With r2SCAN meta-GGA, we obtain for ScTi2Ni3 (P4/mmm) a d(log moment)/d(log volume) of 1.48 and a bulk modulus of 145 GPa.
Calculations on LaMgFe2Al7 (Pbam) with r2SCAN meta-GGA yield a d(log moment)/d(log volume) of 2.26 and a bulk modulus of 86.5 GPa.